DFT results

RuRhZnSn(111) surface (F-43m), a half-occupied layer of Rh termination above Zn by r²SCAN → work function 4.63 eV
CmPt2(111) surface (Fd-3m), Cm termination above Pt by r²SCAN → work function 3.70 eV
LaBi(110) surface (Fm-3m), a half-occupied layer of LaBi termination above LaBi by r²SCAN+rVV10 → work function 3.75 eV
gamma-CuTi-type TiAg(101) surface, Ti termination above Ag by r²SCAN → work function 3.54 eV
Mg2Au3Zn(001) surface (P4/mmm), Zn termination above Au by r²SCAN → work function 3.77 eV
Nb4FeP (P4/mcc), (110) surface, ending in 2 Nb over Nb by r²SCAN → work function 3.99 eV
La2CoSi3 (P6/mmm), (20-21) surface, ending in CoSi3 over 4 La by r²SCAN → work function 3.42 eV
Ca2RuO4(100) surface (P2_1/c), O termination above Ca by r²SCAN → work function 2.64 eV
Y4HfN5(110) surface (I4), Y termination above N by r²SCAN → work function 1.85 eV
hexagonal HfRuP(10-10) surface, a half-occupied layer of Ru termination above HfRuP by r²SCAN → work function 4.34 eV
La4PTe2S(001) surface (P2/m), a half-occupied layer of Te termination above 2 La by r²SCAN+rVV10 → work function 4.56 eV
CePt2B(10-10) surface (P6_222), a half-occupied layer of Pt termination above CeB by r²SCAN → work function 3.62 eV
BeCdSi2As4 (I-4), (101) surface, ending in As over Be by r²SCAN → work function 4.98 eV
quadruple perovskite SrCu3Fe4O12(110) surface (Im-3), 2 O termination above Cu2Fe2O2 by r²SCAN → work function 6.28 eV
gamma′-TiCo3(110) surface, 2 Co termination above TiCo by r²SCAN → work function 4.63 eV
CoAl6Si2 (P-62m), (0001) surface, ending in CoAl3 over Al3Si2 by r²SCAN → work function 4.68 eV
TlFe2S2(150) surface (Cmcm), S termination above TlFe2 by r²SCAN → work function 4.05 eV
Ta5B2P (I4/mcm), (101) surface, ending in Ta over P by r²SCAN → work function 3.52 eV
Mg8AgZn2(100) surface (C2/m), Mg termination above Mg and MgZn by r²SCAN → work function 3.61 eV
Ca8In3(100) surface (P-1), Ca termination above Ca and 2 In by r²SCAN → work function 2.93 eV
La3CBi(101) surface (Pnma), La termination above Bi by r²SCAN+rVV10 → work function 2.94 eV
CrNb2Se4(40-1) surface (C2/m), Se termination above Cr and Nb by r²SCAN → work function 4.18 eV
Fe6GaGe (P4/mmm), (001) surface, ending in FeGe over 2 Fe by r²SCAN → work function 4.51 eV
Y4Pd3Ge(001) surface (Pmm2), Y termination above Pd, Pd, Y and Y by r²SCAN → work function 3.01 eV